Relaxed structures from a DFT study of interstitial F at the In core of the 30° Shockley partial in InP (F-43m)

They can include metastable forms and reference structures, such as a clean host or a free molecule. Learned potentials proposed many of the starting structures, and made any amorphous part.

The defect in the dipole's cell (FIn288P288, charge +1), relaxed in r2SCAN:
577
Lattice="22.3452 -20.4671 0.9988 21.172 20.4671 -0.9253 0 0 16.707" pbc="T T T"
P 13.006 9.788 -0.404
In 27.548 7.223 -0.256
P 27.513 9.777 -0.258
In 15.435 10.627 -0.275
In 29.909 10.64 -0.349
P 17.894 6.389 -0.228
P 25.144 6.374 -0.197
In 20.312 7.228 -0.193
P 20.284 9.784 -0.209
In 22.696 10.63 -0.203
P 15.468 13.19 -0.249
P 22.698 13.186 -0.165
In 17.893 14.038 -0.172
In 25.104 14.037 -0.199
In 25.215 3.819 -0.135
P 17.967 16.596 -0.078
P 25.129 16.593 -0.116
In 20.391 17.468 -0.057
In 15.858 0.443 0.034
In 22.946 0.415 0.019
P 13.521 -0.478 0.14
In 27.988 -2.989 0.246
In 13.548 -3.033 0.294
P 30.528 -7.233 0.396
P 32.981 -3.754 0.389
In 11.175 -6.565 0.484
In 32.949 -6.338 0.492
P 11.226 -4.05 0.495
P 8.737 -7.285 0.617
In 6.345 -3.003 0.738
In 35.424 -2.931 0.849
P 6.391 -0.44 0.87
In 4.058 0.471 0.991
P 42.969 -0.441 1.101
In 40.581 0.428 1.174
P 4.407 3.005 1.245
P 35.612 -0.39 1.263
In 6.859 3.833 1.305
P 6.921 6.39 1.422
In 35.931 3.899 1.521
P 9.974 -0.636 1.632
P 35.972 6.446 1.56
In 9.36 7.203 1.618
P 11.892 2.922 1.718
P 33.524 3.137 1.698
In 31.131 7.316 1.719
P 31.126 9.854 1.736
In 11.795 10.666 1.667
In 14.302 3.826 1.844
P 14.244 6.382 1.764
P 28.757 6.394 1.831
P 16.655 9.784 1.823
In 26.309 10.63 1.837
In 28.812 3.837 1.9
P 21.523 6.378 1.903
In 16.669 7.226 1.851
In 23.934 7.226 1.891
P 23.903 9.781 1.882
In 19.075 10.63 1.88
P 19.094 13.188 1.918
P 26.304 13.186 1.875
In 21.508 14.043 1.935
P 31.264 -0.455 1.995
P 19.182 2.977 1.953
P 26.42 2.972 1.961
In 21.594 3.824 1.967
P 21.568 16.601 2.027
In 23.979 17.468 2
P 24.164 -0.443 2.115
In 12.244 0.411 2.144
In 19.347 0.428 2.131
In 26.556 0.419 2.086
P 16.947 -0.424 2.184
P 19.536 -17.48 2.299
In 21.943 -16.615 2.25
P 22.008 -14.058 2.336
In 24.424 -13.209 2.342
In 21.994 -6.391 2.341
P 21.925 -3.837 2.264
In 17.102 -2.977 2.299
In 24.337 -2.994 2.273
In 33.504 0.67 2.332
In 17.204 -13.184 2.398
P 24.445 -10.65 2.373
P 17.202 -10.632 2.427
In 19.612 -9.789 2.377
In 26.866 -9.808 2.419
P 19.583 -7.235 2.359
P 26.855 -7.249 2.387
In 14.753 -6.398 2.449
P 14.708 -3.842 2.409
P 29.229 -3.842 2.363
In 31.646 -2.958 2.405
In 29.276 -6.401 2.464
In 9.961 -3.1 2.477
P 31.727 -10.687 2.563
In 12.374 -9.807 2.57
P 12.356 -7.259 2.61
P 34.165 -7.224 2.605
In 7.531 -6.433 2.713
In 36.599 -6.404 2.825
P 7.558 -3.882 2.775
In 7.821 0.43 2.803
P 36.662 -3.841 2.915
In 39.11 -3.009 3.015
P 2.98 -0.439 3.101
P 39.366 -0.458 3.232
In 0.596 0.438 3.16
In 36.978 0.38 3.338
P 8.133 2.93 3.378
P 37.102 2.962 3.567
In 10.592 3.724 3.746
P 10.584 6.308 3.729
In 34.772 7.28 3.664
In 32.375 3.999 3.808
P 32.343 6.525 3.797
In 13.001 7.209 3.834
P 13.007 9.783 3.773
In 29.916 10.677 3.833
In 27.546 7.246 3.918
P 27.521 9.8 3.919
In 15.432 10.631 3.9
P 15.459 13.195 3.923
P 15.526 2.972 3.97
P 30.035 2.974 3.967
In 17.953 3.818 4.027
In 25.207 3.829 4.039
P 17.888 6.375 3.952
P 25.146 6.384 3.979
In 20.307 7.223 3.987
P 20.287 9.782 3.971
In 22.7 10.634 3.975
P 22.715 13.194 4.014
In 17.884 14.037 4.008
In 25.124 14.053 3.979
In 30.119 0.396 4.116
P 22.81 2.972 4.065
P 17.949 16.596 4.106
P 25.189 16.615 4.062
In 20.37 17.463 4.124
P 27.732 -0.45 4.202
P 20.575 -0.437 4.209
In 15.662 0.428 4.236
In 22.964 0.421 4.191
P 23.136 -17.472 4.335
In 25.556 -16.61 4.341
In 20.718 -2.988 4.348
In 18.323 -16.622 4.393
P 25.63 -14.054 4.435
In 20.8 -13.205 4.429
P 23.207 -7.242 4.437
P 18.317 -3.838 4.381
P 25.561 -3.847 4.38
In 27.976 -2.994 4.423
P 13.222 -0.432 4.369
P 18.391 -14.061 4.472
In 28.055 -13.209 4.502
P 20.813 -10.646 4.463
P 28.091 -10.647 4.518
In 16.003 -9.792 4.526
In 23.228 -9.799 4.458
P 15.975 -7.242 4.519
In 18.378 -6.391 4.45
In 25.626 -6.403 4.464
P 32.99 -3.732 4.546
In 13.476 -2.982 4.476
P 13.602 -10.647 4.622
In 30.519 -9.8 4.631
P 30.533 -7.225 4.57
In 11.113 -6.35 4.672
In 32.951 -6.32 4.661
P 11.057 -3.761 4.689
P 8.729 -7.242 4.797
In 6.433 -2.999 4.908
In 35.457 -2.974 5.011
P 6.735 -0.439 4.998
In 4.29 0.428 5.14
In 33.592 0.663 5.132
P 42.89 -0.445 5.286
In 40.508 0.432 5.357
P 4.444 2.983 5.414
P 35.835 -0.471 5.467
In 6.883 3.817 5.464
P 6.932 6.379 5.585
In 35.957 3.908 5.667
P 35.981 6.453 5.736
In 9.364 7.203 5.787
In 11.795 10.666 5.839
P 11.841 2.888 5.926
P 33.569 3.115 5.859
P 14.23 6.36 5.946
In 31.126 7.323 5.89
P 31.124 9.86 5.91
In 14.273 3.796 6.033
In 28.801 3.842 6.025
P 28.752 6.4 5.999
In 16.657 7.217 6.026
P 16.649 9.779 5.997
In 26.308 10.625 6.018
P 19.189 2.977 6.129
P 26.412 2.974 6.131
In 21.599 3.823 6.146
P 21.526 6.377 6.08
In 23.936 7.224 6.07
P 23.902 9.778 6.061
In 19.071 10.628 6.056
P 19.093 13.188 6.093
P 26.298 13.178 6.06
In 21.508 14.045 6.107
P 31.473 -0.378 6.193
P 21.571 16.604 6.195
In 23.982 17.48 6.159
P 16.968 -0.434 6.283
P 24.139 -0.446 6.302
In 19.362 0.427 6.273
In 26.521 0.421 6.264
In 21.93 -16.612 6.427
P 19.52 -17.478 6.468
P 22.003 -14.055 6.512
In 24.417 -13.197 6.519
P 24.446 -10.64 6.549
P 19.581 -7.233 6.543
In 21.993 -6.393 6.522
P 14.709 -3.852 6.535
P 21.923 -3.838 6.451
P 29.257 -3.818 6.53
In 17.102 -2.985 6.456
In 24.334 -2.996 6.454
In 17.212 -13.181 6.572
P 17.205 -10.629 6.611
In 19.613 -9.788 6.557
In 26.869 -9.798 6.597
P 26.865 -7.237 6.563
In 14.758 -6.405 6.605
In 29.289 -6.384 6.637
In 31.674 -2.91 6.565
In 12.103 0.405 6.565
P 31.728 -10.688 6.737
In 12.374 -9.813 6.7
P 12.359 -7.267 6.698
P 34.163 -7.225 6.774
In 7.526 -6.448 6.911
In 9.926 -3.099 6.919
In 36.599 -6.416 7.01
P 7.527 -3.902 7.001
P 36.658 -3.856 7.107
In 39.098 -3.003 7.202
P 2.996 -0.425 7.193
In 7.681 0.448 7.231
In 0.598 0.437 7.285
P 39.344 -0.452 7.451
In 36.974 0.451 7.55
P 8.09 2.966 7.581
P 9.931 -0.626 7.744
P 37.117 3.004 7.739
In 34.766 7.301 7.83
In 10.561 3.745 7.942
In 32.337 3.97 7.905
P 10.575 6.323 7.908
P 13.006 9.789 7.949
P 32.347 6.503 7.952
In 12.997 7.216 8.011
In 29.909 10.64 8.021
P 15.554 2.977 8.143
P 29.997 3.01 8.122
P 17.894 6.389 8.127
In 27.547 7.225 8.1
P 20.284 9.784 8.147
P 27.513 9.779 8.099
In 15.434 10.63 8.079
P 15.465 13.194 8.105
In 30.114 0.458 8.18
P 22.811 2.968 8.247
In 17.967 3.838 8.199
In 25.214 3.821 8.221
P 25.143 6.375 8.161
In 20.312 7.229 8.162
In 22.697 10.63 8.152
P 22.698 13.186 8.191
In 17.89 14.044 8.184
In 25.104 14.037 8.157
P 25.129 16.592 8.24
P 27.752 -0.444 8.343
P 17.959 16.604 8.284
In 20.385 17.471 8.3
P 20.539 -0.43 8.397
In 15.858 0.444 8.389
In 22.944 0.416 8.385
P 23.135 -17.474 8.504
In 25.56 -16.614 8.501
In 20.703 -2.981 8.526
P 13.521 -0.478 8.495
In 18.347 -16.611 8.574
P 18.397 -14.053 8.65
P 25.631 -14.057 8.6
In 20.805 -13.2 8.609
P 20.82 -10.643 8.64
In 23.233 -9.796 8.637
P 23.215 -7.239 8.613
In 18.365 -6.384 8.629
In 25.632 -6.397 8.639
P 18.296 -3.828 8.561
P 25.575 -3.84 8.555
In 13.548 -3.033 8.648
In 27.993 -2.989 8.588
In 28.06 -13.223 8.669
P 28.09 -10.657 8.692
In 15.988 -9.784 8.702
P 15.956 -7.23 8.7
P 30.527 -7.233 8.746
P 32.975 -3.757 8.712
P 13.576 -10.615 8.797
In 30.516 -9.808 8.806
In 11.176 -6.565 8.84
In 32.948 -6.343 8.835
P 11.226 -4.05 8.85
P 8.738 -7.285 8.978
In 6.345 -3.003 9.094
In 35.418 -2.984 9.178
P 6.392 -0.44 9.227
In 4.058 0.471 9.348
P 42.941 -0.436 9.463
In 40.545 0.429 9.54
P 35.685 -0.437 9.578
P 4.407 3.005 9.6
In 6.859 3.834 9.66
In 35.961 3.916 9.833
P 6.921 6.39 9.775
P 35.974 6.457 9.902
P 9.975 -0.636 9.987
In 33.469 0.674 9.978
P 33.537 3.182 9.972
In 9.36 7.204 9.972
In 11.794 10.667 10.02
P 11.892 2.923 10.072
P 14.244 6.384 10.118
In 31.153 7.278 10.077
P 31.134 9.825 10.093
In 14.302 3.827 10.198
In 28.817 3.839 10.23
P 28.764 6.393 10.184
In 16.668 7.228 10.205
In 23.933 7.226 10.247
P 16.653 9.787 10.177
P 23.902 9.781 10.237
In 19.074 10.632 10.234
In 26.309 10.629 10.194
P 26.304 13.185 10.23
P 31.265 -0.476 10.283
P 19.183 2.977 10.308
P 26.429 2.969 10.314
In 21.594 3.824 10.324
P 21.524 6.378 10.258
P 19.092 13.191 10.272
In 21.507 14.045 10.289
In 26.586 0.417 10.446
P 21.566 16.603 10.382
In 23.977 17.47 10.354
P 16.946 -0.425 10.539
P 24.186 -0.439 10.472
In 12.244 0.412 10.498
In 19.346 0.428 10.489
In 21.937 -16.616 10.606
P 21.931 -3.834 10.618
In 24.343 -2.991 10.627
P 19.525 -17.479 10.654
P 22.005 -14.058 10.69
In 17.21 -13.179 10.746
In 24.422 -13.208 10.696
P 24.445 -10.649 10.726
In 19.613 -9.787 10.729
P 19.585 -7.232 10.712
P 26.857 -7.246 10.74
In 21.997 -6.389 10.694
P 29.236 -3.839 10.711
In 17.102 -2.978 10.653
In 31.662 -2.983 10.742
P 17.204 -10.629 10.778
In 26.866 -9.807 10.772
In 14.752 -6.401 10.802
In 29.279 -6.401 10.815
P 14.708 -3.845 10.763
In 9.962 -3.1 10.832
P 31.726 -10.687 10.916
In 12.375 -9.815 10.921
P 12.357 -7.266 10.964
P 34.162 -7.222 10.956
In 7.531 -6.433 11.072
P 7.559 -3.882 11.131
In 36.596 -6.404 11.182
In 7.824 0.432 11.157
P 36.648 -3.836 11.275
In 39.093 -2.993 11.371
P 2.972 -0.438 11.455
In 0.586 0.438 11.514
P 39.278 -0.433 11.593
In 36.882 0.446 11.727
P 8.135 2.931 11.732
P 37.076 3.004 11.924
In 34.774 7.265 12.016
F 33.516 0.759 12.094
In 10.592 3.725 12.099
P 10.584 6.31 12.082
P 32.365 6.442 12.148
P 13.006 9.786 12.127
In 32.388 3.891 12.152
In 13.001 7.212 12.188
In 29.924 10.663 12.185
P 15.526 2.972 12.323
P 30.027 2.978 12.316
P 17.887 6.376 12.305
P 25.149 6.382 12.333
In 20.306 7.224 12.34
In 27.551 7.24 12.273
P 20.286 9.782 12.323
P 27.524 9.794 12.273
In 15.431 10.635 12.255
In 22.699 10.634 12.328
P 15.455 13.201 12.281
In 25.123 14.053 12.332
In 30.201 0.429 12.435
P 22.816 2.971 12.418
In 17.952 3.819 12.38
In 25.215 3.827 12.392
P 22.714 13.194 12.366
In 17.881 14.044 12.359
P 25.19 16.615 12.414
In 22.974 0.42 12.545
P 17.941 16.604 12.456
In 20.364 17.466 12.476
P 20.582 -0.436 12.562
P 27.803 -0.442 12.552
In 15.66 0.427 12.59
P 23.131 -17.472 12.69
In 18.321 -16.616 12.749
In 25.552 -16.61 12.695
P 18.318 -3.839 12.734
P 25.573 -3.84 12.734
In 20.72 -2.988 12.701
P 13.221 -0.433 12.723
P 18.387 -14.056 12.826
P 25.628 -14.054 12.788
In 20.799 -13.203 12.783
P 20.814 -10.643 12.816
In 23.229 -9.796 12.811
P 23.211 -7.238 12.79
In 18.377 -6.392 12.803
In 25.63 -6.399 12.817
In 13.475 -2.984 12.829
In 27.991 -2.991 12.775
In 28.053 -13.21 12.855
P 28.09 -10.647 12.872
In 16 -9.798 12.879
P 15.974 -7.247 12.873
P 30.529 -7.227 12.925
P 32.976 -3.738 12.909
P 13.6 -10.66 12.975
In 30.517 -9.802 12.985
In 11.113 -6.356 13.025
In 32.949 -6.331 13.018
P 11.057 -3.765 13.043
P 8.732 -7.254 13.15
In 6.433 -2.997 13.261
In 35.437 -2.996 13.38
P 6.736 -0.438 13.35
In 4.292 0.43 13.49
P 42.866 -0.44 13.635
In 40.477 0.433 13.703
P 4.445 2.984 13.766
In 6.884 3.817 13.817
P 35.819 -0.48 13.875
P 6.932 6.38 13.938
In 35.978 3.93 14.057
P 35.981 6.468 14.102
In 9.364 7.204 14.14
In 33.615 0.671 14.201
In 31.146 7.286 14.235
In 11.794 10.668 14.195
P 11.841 2.888 14.279
P 33.569 3.18 14.292
P 14.23 6.361 14.299
P 16.649 9.778 14.349
P 31.131 9.83 14.257
In 14.273 3.796 14.386
In 28.807 3.839 14.398
P 21.526 6.377 14.432
P 28.76 6.393 14.352
In 16.657 7.217 14.379
In 23.936 7.223 14.421
P 23.901 9.778 14.412
In 19.07 10.628 14.407
In 26.308 10.623 14.369
P 19.093 13.188 14.441
P 26.298 13.177 14.411
P 19.19 2.976 14.48
P 26.418 2.969 14.483
In 21.601 3.823 14.497
In 21.508 14.045 14.458
P 21.572 16.605 14.543
In 23.982 17.48 14.51
P 16.968 -0.435 14.635
P 24.163 -0.443 14.649
P 31.392 -0.426 14.595
In 19.362 0.427 14.623
In 26.554 0.416 14.61
P 19.508 -17.478 14.825
In 21.923 -16.612 14.78
P 21.927 -3.836 14.803
In 17.101 -2.986 14.809
In 24.339 -2.993 14.806
P 21.999 -14.055 14.866
In 17.216 -13.175 14.931
In 24.414 -13.199 14.873
P 24.444 -10.641 14.902
In 19.615 -9.785 14.911
P 19.583 -7.231 14.897
P 26.862 -7.239 14.918
In 21.995 -6.39 14.875
P 14.709 -3.855 14.888
P 29.249 -3.826 14.893
In 12.102 0.404 14.918
P 17.205 -10.625 14.966
In 26.867 -9.801 14.952
In 14.757 -6.409 14.959
In 29.285 -6.391 14.995
In 31.676 -2.965 14.958
P 31.728 -10.688 15.091
In 12.374 -9.821 15.054
P 12.359 -7.274 15.051
P 34.161 -7.222 15.134
In 7.526 -6.448 15.259
In 9.926 -3.1 15.271
In 36.596 -6.411 15.372
P 7.527 -3.902 15.351
P 36.648 -3.85 15.479
P 2.997 -0.424 15.54
In 39.092 -3.006 15.558
In 0.601 0.439 15.624
In 7.681 0.449 15.583
P 39.34 -0.454 15.813
P 8.091 2.967 15.934
In 36.978 0.452 15.979
P 9.931 -0.627 16.096
P 37.115 3.009 16.124
In 34.764 7.302 16.204
In 10.561 3.745 16.296
P 10.575 6.323 16.261
P 32.344 6.507 16.329
In 32.33 3.975 16.367
In 12.996 7.215 16.365
P 15.555 2.977 16.496
P 29.991 3.006 16.496
In 30.119 0.459 16.623
P 22.811 2.968 16.597
In 17.967 3.837 16.55
P 20.54 -0.43 16.745
P 27.75 -0.444 16.71
P 23.136 -17.473 16.852
In 18.345 -16.608 16.938
In 25.56 -16.613 16.852
P 18.296 -3.828 16.913
P 25.571 -3.841 16.91
In 20.702 -2.982 16.878
P 18.397 -14.051 17.008
P 25.631 -14.057 16.953
In 20.805 -13.2 16.964
In 28.06 -13.223 17.022
P 28.09 -10.658 17.046
P 20.819 -10.643 16.994
In 23.232 -9.797 16.991
P 23.213 -7.24 16.967
In 18.365 -6.384 16.982
In 25.63 -6.398 16.995
In 15.988 -9.784 17.06
P 15.956 -7.23 17.054
P 13.575 -10.613 17.156
In 30.516 -9.808 17.161
